rev-vdW-DF2 run on COOH on Ru(0001) precovered with C5HF6O2 (hfac) at 1.3 per nm², 1.59 nm² cell, hfac: hexafluoroacetylacetonate finished: shortest bond from adsorbate O to surface Ru = 2.14 Å, shortest bond from adsorbate C to surface Ru = 2.05 Å, longest O-C bond length within the adsorbate = 1.32 Å, O-H bond length within the adsorbate = 1.00 Å